Task: estimate the r²SCAN+D3(BJ) result for CsNa₄H₅ (C2/m).
Answer: orientationally averaged effective hole mass (harmonic average) 1.448 m₀

Task: estimate the DFT-LDA result for CaPtAs₂O₈ (C2/m) (remark: doubtful).
Answer: orientationally averaged effective hole mass (harmonic average) 2.574 m₀

Task: estimate the r2SCAN meta-GGA result for YZn₃InO₆ (R3m).
Answer: orientationally averaged effective hole mass (harmonic average) 1.117 m₀

Task: estimate the DFT (PBEsol) result for MgCu₂HfTe₄ (I4̄2m).
Answer: orientationally averaged effective hole mass (harmonic average) 0.851 m₀

Task: estimate the r²SCAN+rVV10 result for LuScGe₂O₇ (C2).
Answer: orientationally averaged effective hole mass (harmonic average) 2.319 m₀

Task: estimate the optB88-vdW result for SrZnB2O5 (C2) (remark: doubtful).
Answer: orientationally averaged effective hole mass (harmonic average) 2.376 m₀

Task: estimate the DFT (PBEsol) result for KLi₅F₆ (C2/m) (remark: doubtful).
Answer: orientationally averaged effective hole mass (harmonic average) 2.711 m₀

Task: estimate the HLE17 result for CsBeP (P-6m2) (remark: doubtful).
Answer: orientationally averaged effective hole mass (harmonic average) 0.527 m₀

Q: What does DFT (PBEsol) give for Mg3ZnTi2O8 (R-3m)?
A: The orientationally averaged effective hole mass (harmonic average) is 1.493 m₀, the G_VRH is 75.77 GPa, the VRH Young's modulus is 197.1 GPa, the C11 is 273.7 GPa and the C12 is 113.7 GPa.

Task: estimate the r2SCAN meta-GGA result for Cd₆STe₅ (C222).
Answer: orientationally averaged effective hole mass (harmonic average) 0.225 m₀

Q: What does r2SCAN meta-GGA give for K₂CdPbO₄ (P2/m)?
A: The orientationally averaged effective hole mass (harmonic average) is 1.431 m₀.

Task: estimate the r2SCAN meta-GGA result for Mg2Cd2ZnTe5 (R3m).
Answer: orientationally averaged effective hole mass (harmonic average) 0.321 m₀, G_VRH 15.02 GPa, VRH Young's modulus 40.09 GPa, C11 63.91 GPa and C12 29.93 GPa